At the HISS level, Ru6Nb2Ta3Hf (P4mm) shows a mean atomic volume of 16 A^3/atom.
According to PET-OMAD-S (machine-learned potential), In2Ga2P3As (R3m) has a mean atomic volume of 23 A^3/atom.